[r2SCAN+rVV10] Li(100) (Im-3m)/Na2Se(111) (Fm-3m) stack: minimum atom–atom distance between film and substrate = 2.52 angstrom, interface dipole barrier = 1.42 eV
[r2SCAN+rVV10] TeO2(100) (P41212)/ScNbO4(010) (P2/c) stack: work of separation (WoS) = 0.53 J/m2, minimum atom–atom distance between film and substrate = 2.14 angstrom, interface dipole barrier = -0.50 eV
[r2SCAN+rVV10] SrZnF4(101) (I41/a)/Al2O3(01-12) (R-3c) stack: work of separation (WoS) = 1.80 J/m2, minimum atom–atom distance between film and substrate = 1.81 angstrom, interface dipole barrier = -0.51 eV
[r2SCAN+rVV10] Cu(111)/TiAl-terminated Ti3AlN(001) (remark: this method failed its lab check): interfacial cleavage energy = 3.21 J/m2, work of adhesion (limited to the metal's work of cohesion) = 3.21 J/m2, contact angle (CA) = 43 °
[r2SCAN+rVV10] ZrO2(111) (Fm-3m)/GaGeTe(0001) (R-3m) stack: work of separation (WoS) = 0.27 J/m2, minimum atom–atom distance between film and substrate = 3.33 angstrom, interface dipole barrier = 0.06 eV
[r2SCAN+rVV10 with HSE06 band edges] Ba(110) on BaO(001) (rock salt structure): φBn = -0.20 eV
[r2SCAN+rVV10 with HSE06 band edges] Tb2O2Te(102) (I4/mmm) contacted by Mg(10-11) (P63/mmc) (remark: this method failed a lab check: a barrier's change between two metals on one substrate; 4f levels left out): φBn = 0.20 eV, φBp = 1.56 eV
[r2SCAN+rVV10] RuSe2(100) (Pa-3)/AgGaS2(101) (I-42d) stack: work of separation (WoS) = 0.61 J/m2, minimum atom–atom distance between film and substrate = 2.42 angstrom, interface dipole barrier = -0.69 eV